Simulation summary

Formula, Space group, System, Theory, Remark, Result, lab value
ZnRh2, Fd-3m, -, hybrid DFT (HSE06), -, calculated band-gap energy 0.00 eV, -
tetragonal Zr2RhAu, "P4/mmm, No. 123", -, DFT-PBEsol, -, ΔHf -0.59 eV per atom, -
GeSi2, Imma, "+1% uniaxial strain along [010], other dimensions held", hybrid DFT (HSE06), -, calculated band-gap energy 1.02 eV, -
hcp In, -, initial space group Cmcm, DFT-PBEsol, doubtful, structural energy difference relative to the I4/mmm form 1.36 meV per atom, -
tetragonal Mg3BN3, "P4/mmm, No. 123", -, MACE-MPA-0 (machine-learned potential), -, B0 92 GPa, -
rhombohedral Na2LaO6I, "R-3, No. 148", -, MACE-MPA-0 (machine-learned potential), -, single-crystal elastic constant C44 52.62 GPa; Hill-averaged Poisson ratio 0.248; aggregate compressional wave velocity VP 5.377 km s⁻¹; vt (polycrystal) 3.114 km s⁻¹; θD from the mean sound velocity 424.8 K, -
monoclinic Y3CuO6, "P2/m, No. 10", -, DFT (r2SCAN), -, effective mass of electrons 1.52 mₑ, -
monoclinic Mg4NbBiN6, "Cm, No. 8", -, DFT-PBEsol, without LO-TO splitting, top zone-centre optical mode 802 cm⁻¹, -
1T-TiSe2, -, uniaxial strain ε = -1.2% along [1-100], HSE12s, -, DOS near EF (about ±0.2 eV) 0.096 states/eV per atom, -
tetragonal Au2Pd, "I4/mmm, No. 139", -, AM05, -, DOS near EF (about ±0.2 eV) 0.297 states/eV per atom; mean Fermi velocity ⟨vF⟩ 9.197 10⁵ m/s, -
cubic NaLuRuH6, "F-43m, No. 216", -, DFT-PBEsol, -, lowest optical phonon frequency at Γ (imaginary shown as negative) 142.9 cm⁻¹; average high-frequency dielectric constant 5.622; long-wavelength refractive index n∞ averaged over polarisation directions 2.371; refractive index difference ne − no 0.000, -
rhombohedral Ni5AuSn6, "R-3, No. 148", under 8 GPa pressure, PET-OMat-S (machine-learned potential), -, lowest optical phonon frequency at Γ (imaginary shown as negative) 67.95 cm⁻¹, -
h-MgO, -, -1.5% (11-20) biaxial strain, DFT (r2SCAN), -, calculated band-gap energy 4.19 eV, "unstrained MgO (rocksalt, Fm-3m): band gap = 7.5 eV (approximate value)"
monoclinic LiAg2Ga3O6, "C2/m, No. 12", -, DFT-PBEsol, -, B0 140 GPa, -
Rb2MnF4, I4/mmm, -, DFT-PBEsol, not the ground state, lowest optical phonon frequency at Γ (imaginary shown as negative) 68.42 cm⁻¹, -
trigonal Y3ScC2Te2, "P3m1, No. 156", at the lattice parameters of Y3ScC2Se2, rMS-RPBEl, -, calculated band-gap energy 0.00 eV, -
Y2InSbO7, Ama2, on the lattice of Y2InBiO7, HSE06+BSE, -, refractive index at 589 nm including excitonic effects 2.051, -
Zn4As2IBr, I-4, -, rev-vdW-DF2, -, harmonic average of the effective mass of holes over crystal directions 0.614 mₑ, -
Mg2Ge2P3Bi, C2, -, DFT (r2SCAN), -, effective mass of electrons 0.19 mₑ, -
Rb3NbSeTe3, R3m, -1.2% biaxial strain in the (0001) plane, DFT (r2SCAN), -, volume 41.5 A^3/atom, -
Mg3Mn2HgS6, P3m1, -, DFT-PBEsol, not the ground state, ΔHf -0.87 eV per atom, -
triclinic Al3GaO4, "P1, No. 1", -, DFT (r2SCAN), doubtful, effective mass of electrons 0.80 mₑ, -
monoclinic HfZrNiS4, "Cm, No. 8", +1% (001) biaxial strain, vdW-DF-cx, doubtful: the gap is so narrow that the bands may be crossed or inverted, "calculated direct gap Eg,dir 0.101 eV", -
SiGeCl4, Pmn21, -, HSE06+D3, -, calculated band-gap energy 2.88 eV, -